Simulation summary

hexagonal WC (P-6m2); PBE+D3; unit-cell edge length a 2.902 angstrom; c lattice constant 2.832 angstrom; vs measured: a = 2.906, c = 2.837 Å (X-ray diffraction)
C15 ZrMo2 (Fd-3m, No. 227); HSE06; unit-cell edge length a 7.549 angstrom; vs measured: a = 7.588 Å (C15)